Computed values

zircon-type LuPO4 in I41/amd, tetragonal, external pressure of 16 GPa; DD-RSH-CAM+SOC; calculated band-gap energy: 10.9 eV [lab value: LuPO4 (I41/amd) at ambient pressure: band gap = 8.27 eV (approximate)]
AgInGeTe4 in I-4, tetragonal; RPA@r2SCAN (remark: doubtful: it includes the strain energy of another functional's geometry); E_form: -0.2 eV/atom